With ωB97X-D3(BJ), we obtain for the silyl-transfer reaction SiBr4 + SiH4 → SiH3SiBr3 + HBr in the gas phase a length of the first reactant's silicon–bromine bond undergoing reaction of 2.18 Å, a Mayer bond index for the Si-Br bond that reacts in the first reactant of 1.26, a Hirshfeld partial charge on the Si atom of the first reactant of 0.25 e, a second reactant's reacting H–Si bond length of 1.48 Å and a BO_Mayer(H–Si) of the reacting bond in reactant 2 of 0.96. Calculations on gaseous SiBrI3 with PBE0-D3(BJ) yield a d(Si-Br) of 2.20 Å and a d(Si-I) of 2.43 Å. With PBE0-D3(BJ), we obtain for gaseous SiBr3 a d_Si-Br (central atom-ligand bond) of 2.213 Å, a q(Si) of the central atom, IAO of 0.61 e and a Bader charge of the central Si atom of 1.94 e. With B3LYP-D4/C-PCM, we obtain for the second transition state in the aqueous cleavage of the Si-Br bond of Si(SiH3)3-Br (a cluster model of silicon after a halogen's etch) by water (helped by NH4⁺) (3 further explicit waters, etchant at 1 mol/L, associative path; at this point: Si-Br breaks and H transfer) a silicon–bromine separation along the bond to the leaving group of 2.942 Å and a modulus of the imaginary frequency ωi of 187 cm^-1. Calculations on the first-order saddle point on the gas-phase protolysis pathway from SiBr4 + HCl to SiBr3Cl + HBr (on the singlet potential energy surface) with ωB97X-D3(BJ) yield a r_Si–Br (breaking bond) of 2.51 Å, a Si-Br Mayer bond order (breaking bond) of 0.75, a r_H–Cl (breaking bond) of 1.41 Å, a H-Cl Mayer bond order (breaking bond) of 0.66, a d(Si–Cl) of the forming bond of 2.32 Å and a Mayer bond order (MBO) of the Si–Cl bond being formed of 0.70.